We ran r²SCAN+rVV10 on the etch step (*O)SiF3 + *Si-F → *O-*Si + SiF4(g) (SiF4 leaving, with a neighbour's F; once the site has reacted with 1 HF) on α-quartz SiO2(0001) with 9.7 F per nm² (1.44 nm² cell) (remark: so low a frequency is only rough) and found that its lower bound on the transition state's imaginary frequency is 92 cm-1. When the etch step COF2(g) → COF (on 1 O) + F (on 1 W) (COF2 breaking its C-F bond) on unmodified (001) face of monoclinic-phase WO<sub>3</sub> (1.08 nm² cell) is calculated with r²SCAN+rVV10, the lower bound on the transition state's imaginary frequency is 370 cm-1. We ran r²SCAN+rVV10 on the etch step (*Si)(*SiH)2Si(OH) + H2O(g) + NH3(g) → (*SiH)2Si(OH)2 + *SiH + NH3(g) (H2O breaking the Si-Si back bond, with NH3 as the proton's relay) on H-covered Si(110) with one adatom bound to each topmost Si (1.25 nm² cell) (remark: the saddle covers only a later part of the step) and found that its lower bound on the transition state's imaginary frequency is 1066 cm-1. We ran r²SCAN+rVV10 on the reaction GaCl3(g) → GaCl2* + Cl* (dissociative adsorption; GaCl2 goes to the P atom and Cl to the Ga atom) at two bonded surface atoms (bare Ga and bare P) on clean GaP(110) slab (1.25 nm² cell) (remark: so low a frequency is only rough) and found that its lower bound on the transition state's imaginary frequency is 49 cm-1. When the etch step F2(g) → F (on a further Si) + F (on the site's neighbour Ge and a further Ge), with the surface's Ge-Ge parted (the first reaction of F2 near the Si-Ge back bond of (*Ge)2(*GeF)SiF) on Si0.5Ge0.5(100)-(2×1), with one F on each dimer atom (at a site with one Si that starts bonded to F at 1.59, Ge at 2.38, Ge at 2.39 and Ge at 2.46 Å, 1.22 nm² cell) is calculated with r²SCAN+rVV10 (remark: one random arrangement of the alloy; so low a frequency is only rough), the lower bound on the transition state's imaginary frequency is 136 cm-1. We ran r²SCAN+rVV10 on the etch step *Al + *OH + HF(g) + NH3(g) → *Al-F + H2O(g) + NH3(g) (HF turning OH into H2O, with NH3 as the proton's relay) on AlN(10-10) surface with one OH on every surface Al atom and one H on every surface N atom (0.93 nm² cell) (remark: the saddle covers only a later part of the step; the surface is metastable, as it has a lower form; so low a frequency is only rough) and found that its lower bound on the transition state's imaginary frequency is 127 cm-1.